r²SCAN run on ordered Ge0.875Si0.125 (P3m1, trigonal), (0001) in-plane biaxial strain of +1% finished: ΔE vs. the undeformed cell = 2.511 meV atom⁻¹, mean in-plane normal stress in the tension-positive convention = 1.846 GPa